DFT results

crystal	symmetry	case	theory	remark	gap between the layers (at 35% shear strain) [Å]	gap between the layers (at 38.5% shear strain) [Å]
carbon	P63/mmc	graphite-type, shear plane (10-10), shear direction [-12-10], all other σ_ij = 0	r²SCAN+rVV10	past the first instability in r2SCAN+rVV10	3.202	3.192